Relaxed structures from a DFT study of a free-standing (-101) film of 8 cation layers cut from monoclinic (P21/c) HfO2; with 1 NH3 taken up on each face per 35 Å² cell

They can include metastable forms, forms that only their symmetry keeps from distorting, and reference structures, such as a clean host or a free molecule. Many lattices were held, and may come from another functional. Learned potentials proposed many of the starting structures, and made any amorphous part.

A film (6 H, 16 Hf, 2 N and 32 O atoms), relaxed in r2SCAN+rVV10:
56
Lattice="5.1829 0 0 0 6.6928 0 0 0 33.5" pbc="T T F"
H 2.258 3.115 7.001
H 1.735 1.602 7.397
N 2.097 2.472 7.763
H 1.441 5.044 8.32
O 2.149 4.889 8.95
Hf 2.47 2.756 9.754
O 1.414 0.893 9.969
O 3.882 1.252 10.177
Hf 2.797 6.189 10.438
O 3.68 4.239 10.69
O 0.981 3.102 11.107
Hf 0.242 1.157 11.641
O 1.334 5.832 11.863
O 3.998 6.302 12.19
Hf 5 4.344 12.252
O 4.293 2.457 12.808
O 1.736 1.305 13.096
Hf 2.4 6.089 13.749
O 1.355 4.113 13.858
O 3.868 4.573 14.113
Hf 2.824 2.611 14.235
O 3.486 0.692 14.879
O 0.885 6.273 15.085
Hf 0.23 4.339 15.689
O 1.277 2.369 15.83
O 3.947 2.842 16.087
Hf 4.991 0.877 16.248
O 4.336 5.637 16.857
O 1.743 4.533 17.048
Hf 2.4 2.599 17.657
O 1.354 0.635 17.819
O 3.867 1.106 18.076
Hf 2.821 5.829 18.216
O 3.481 3.898 18.815
O 0.9 2.783 19.034
Hf 0.227 0.864 19.669
O 1.273 5.6 19.788
O 3.94 6.053 20.053
Hf 4.992 4.079 20.161
O 4.311 2.174 20.796
O 1.669 1.013 21.126
O 1.4 3.878 21.715
Hf 2.406 5.822 21.654
O 3.92 4.331 22.057
Hf 2.832 2.313 22.265
O 3.582 0.367 22.774
O 1.12 5.921 23.264
Hf 0.183 3.984 23.485
O 1.305 2.257 23.736
O 4.01 2.547 23.936
Hf 5.1 0.719 24.137
N 4.541 5.288 25.032
H 3.577 5.066 25.27
H 4.997 5.439 25.93
O 0.139 0.914 26.097
H 0.476 1.717 26.499

A film (6 H, 16 Hf, 2 N and 32 O atoms), relaxed in r2SCAN+rVV10:
56
Lattice="5.1829 0 0 0 6.6928 0 0 0 33.5" pbc="T T F"
H 2.239 3.104 6.997
H 1.715 1.591 7.392
N 2.075 2.461 7.759
H 1.417 5.034 8.316
O 2.124 4.879 8.946
Hf 2.446 2.746 9.75
O 1.39 0.882 9.965
O 3.858 1.242 10.172
Hf 2.773 6.179 10.434
O 3.655 4.229 10.686
O 0.957 3.092 11.103
Hf 0.217 1.147 11.637
O 1.31 5.822 11.859
Hf 4.976 4.334 12.248
O 3.974 6.292 12.186
O 4.269 2.447 12.804
O 1.712 1.296 13.092
Hf 2.376 6.079 13.746
O 1.331 4.103 13.854
O 3.844 4.563 14.109
Hf 2.801 2.602 14.231
O 3.463 0.683 14.875
O 0.861 6.264 15.082
Hf 0.207 4.329 15.685
O 1.254 2.359 15.826
O 3.923 2.833 16.083
Hf 4.968 0.868 16.244
O 4.312 5.627 16.853
O 1.72 4.523 17.045
Hf 2.377 2.59 17.654
O 1.331 0.626 17.815
O 3.844 1.097 18.073
Hf 2.799 5.819 18.213
O 3.458 3.888 18.812
O 0.876 2.774 19.029
Hf 0.205 0.855 19.665
O 1.25 5.591 19.785
O 3.918 6.045 20.049
Hf 4.97 4.07 20.157
O 4.292 2.165 20.796
O 1.652 1.005 21.117
O 1.38 3.87 21.712
Hf 2.383 5.814 21.651
O 3.899 4.324 22.052
Hf 2.809 2.306 22.26
O 3.557 0.359 22.777
O 1.091 5.917 23.253
Hf 0.161 3.975 23.481
O 1.278 2.244 23.729
O 3.984 2.544 23.933
Hf 5.073 0.714 24.135
N 4.554 5.267 25.048
H 3.604 5.038 25.33
H 5.043 5.443 25.925
O 0.083 0.922 26.097
H 0.366 1.743 26.503
